Simulation summary

Compound, Space group, Functional, Total magnetic moment per atom [μ_B/atom]
Li₁₁FeCr₂Ti₄O₁₈, "C2/m, #12", r²SCAN+U, 0.0
BaIr₅B₃, "C2/c, #15", r²SCAN, 0.0